Compound & Symmetry & Case & Functional & Remark & E$_{f}$ [eV atom⁻¹] & measured \\
\hline
PtCo$_{2}$Ge$_{6}$ & Immm & - & PBE & - & -0.21 & - \\
Ce$_{3}$Ga & Pm$\bar{3}$m & - & PBEsol & - & -0.22 & - \\
wurtzite indium phosphide & - & - & PET-OMAD-S+D3(BJ) (machine-learned potential) & - & -0.15 & InP (F-43m): formation enthalpy = -88.7 kJ/mol (298 K) \\
2H-tungsten diselenide & - & - & r2SCAN+rVV10 & - & -0.61 & formation enthalpy = -190.2 kJ/mol (298.15 K, third-law evaluation of vapour pressures at 1173-1423 K, uncertainty 10 kJ/mol, Knudsen effusion) \\
gallium(II) sulfide (GaS) & - & 2D sheet & PBEsol & - & -0.69 & - \\
Zr$_{2}$TiSe$_{6}$ & P$\bar{3}$m1 & - & LDA & doubtful: it includes the strain energy of another functional's geometry & -1.25 & - \\
Mn$_{2}$AuGe & P4/mmm & - & LDA & doubtful: it includes the strain energy of another functional's geometry & 0.27 & - \\
AuGaTe$_{2}$ & P$\bar{3}$m1 & - & LDA & doubtful: it includes the strain energy of another functional's geometry & -0.03 & - \\
SnSi$_{7}$C$_{8}$ & R3m & - & PET-OMAD-S (machine-learned potential) & - & -0.07 & - \\
ZrMoN$_{2}$ & P4/mmm & - & PBEsol & - & -1.10 & - \\
GaAl$_{2}$As$_{3}$ & P$\bar{3}$m1 & - & PET-OMat-S (machine-learned potential) & - & -0.13 & - \\
Pb$_{2}$AsNbO$_{6}$ & Pmm2 & - & WC & doubtful: it includes the strain energy of another functional's geometry & -1.66 & - \\
FePt$_{3}$B$_{4}$ & Pm & - & PBEsol & - & -0.06 & - \\
CoRh & C2/m & - & PBEsol & doubtful: it includes the strain energy of another functional's geometry & 0.10 & - \\
TiWRu$_{2}$ & P4/mmm & - & AM05 & - & -0.24 & - \\
AuAs$_{3}$ & P4/mmm & - & rSCAN & doubtful: it includes the strain energy of another functional's geometry & 0.15 & - \\
Mg$_{3}$GaC & Pm$\bar{3}$m & - & RPBE & - & 0.11 & - \\
Zr3N4 & I-43d & - & LDA & - & -1.66 & - \\
zirconium silicate (ZrSiO$_{4}$) & P2 & - & r2SCAN & doubtful: it includes the strain energy of another functional's geometry & -3.25 & ZrSiO4 (zircon, I41/amd): formation enthalpy = -2023.8 kJ/mol (298 K) \\
Heusler MnFe$_{2}$Si & - & - & PET-OMat-S (machine-learned potential) & - & -0.36 & - \\
BiSbTe$_{3}$ & - & 2D sheet & PET-MAD-S 1.6 (machine-learned potential) & - & -0.20 & - \\
K4ScTaCl12 & R-3m & - & r2SCAN & doubtful: it includes the strain energy of another functional's geometry & -2.08 & - \\
Na$_{2}$KS$_{3}$ & Amm2 & - & r2SCAN+D3(BJ) & doubtful: it includes the strain energy of another functional's geometry & -1.10 & - \\
InGaSe2 & P3m1 & - & LDA & doubtful: it includes the strain energy of another functional's geometry & -0.51 & - \\